HSE06 hybrid DFT gives S on O's site next to a vacancy of O in beta-Ga2O3 in C2/m (on the O site with 3 Ga neighbours at a mean 1.91 Å and the O site with 4 Ga neighbours at a mean 2.01 Å, net spin 0 μB at charge +2 and 1 μB at charge +1, in a metastable form at charge +1) (remark: one charge is never the lowest (negative U)) a configuration-coordinate difference ΔQ between the q = +2 and q = +1 equilibrium geometries of 2.70 amu^½ Å and a maximum atomic displacement between charge states +2 and +1 of 0.15 Å.
r2SCAN meta-GGA gives a substitutional Hf impurity at the Ta site (Hf$_{\mathrm{Ta}}$) in tantalum heminitride in P$\bar{3}$1m, no. 162 (element-rich limits at μ$_i$ = μ$_i$(pure element) or where a vacancy formation energy reaches zero, other compounds neglected) (remark: not checked against measurements) a defect formation energy of dissolved Hf, Ta-rich chemical potentials, bulk Hf reference of -0.69 eV and a defect formation energy of dissolved Hf, N-rich chemical potentials, bulk Hf reference of -2.23 eV.
r²SCAN molecular dynamics predicts that one impact of a neutral 25 eV He atom on pristine W(100) (incidence along the surface normal, impact parameters of 1.86 Å and 1.91 Å with respect to two first-layer W atoms, surface temperature 0 K, depth counted downward from the top host atom) (remark: one trajectory, not a mean) has a total kinetic energy of the slab atoms after 0.4 fs of 0.00 eV, a total kinetic energy of the slab atoms after 2.3 fs of 0.00 eV, a total kinetic energy of the slab atoms after 4.1 fs of 0.00 eV, a total kinetic energy of the slab atoms after 6 fs of 0.00 eV, a total kinetic energy of the slab atoms after 8 fs of 0.00 eV and a total kinetic energy of the slab atoms after 10 fs of 0.01 eV.
binary-encounter-Bethe (BEB) theory on G0W0 levels//ωB97X-D3(BJ) predicts that gaseous Ta(NEt)H3 (name: (ethylimido)trihydridotantalum) (remark: not checked against measurements) has a total EI cross section (70 eV) of 14.7 Å², a total EI cross section (100 eV) of 14.1 Å², a total EI cross section (200 eV) of 11.0 Å², a total EI cross section (500 eV) of 6.40 Å² and a total EI cross section (1000 eV) of 3.86 Å².